- SrF2 [Fm-3m, No. 225], fluorite structure, (111)[11-2] shear, other stress components relaxed: r2SCAN meta-GGA (remark: on a k-mesh that may miss the band edges; past the first instability in r2SCAN) theoretical band gap (at 24.5% shear strain) 6.50 eV, theoretical band gap (at 28% shear strain) 6.28 eV, theoretical band gap (at 31.5% shear strain) 6.10 eV, theoretical band gap (at 32.4% shear strain) 6.06 eV, theoretical band gap (at 33.2% shear strain) 6.05 eV, theoretical band gap (at 35% shear strain) 6.06 eV
- isolated Cu atom adsorbed at the B-type ledge of Mg(0001) (triangular microfacet geometry): transition-state theory on PBEsol with r²SCAN+rVV10's prefactor (remark: the same calculation in r2SCAN+rVV10 missed its lab check on barriers; the adatom is metastable, as it's lower once it enters or rearranges the surface; only a scale, as the barrier is under 3 kT) rate per path of hopping on the terrace (25 °C) 9.6e+11 s⁻¹, rate per path of hopping on the terrace (100 °C) 1.1e+12 s⁻¹, rate per path of hopping on the terrace (250 °C) 1.3e+12 s⁻¹, rate per path of hopping on the terrace (400 °C) 1.5e+12 s⁻¹